[optB86b-vdW on r2SCAN geometries] Al3Sc (space group Pm-3m, no. 221), Li impurity, rich conditions defined by equilibrium with the elemental solids or by vacancy formation energies falling to zero, other intermetallic or compound phases disregarded (remark: the same calculation in r2SCAN missed its lab check): equilibrium activation energy Q for diffusion via Al vacancies in the Al-rich limit, measured from its lowest-energy site = 3.11 eV, activation energy for Al-vacancy-mediated diffusion at equilibrium under Sc-rich conditions, referenced to the most stable site = 1.90 eV
[optB86b-vdW on r2SCAN geometries] CuAl2 (space group I4/mcm), dissolved Ru, rich limits set by the pure elements or spontaneous vacancies, ignoring other compounds (remark: the same calculation in r2SCAN missed its lab check; this route is in doubt): activation energy for Al-vacancy-mediated diffusion at equilibrium under Cu-rich conditions, referenced to the most stable site = 2.71 eV, equilibrium activation energy Q for diffusion via Al vacancies in the Al-rich limit, measured from its lowest-energy site = 3.67 eV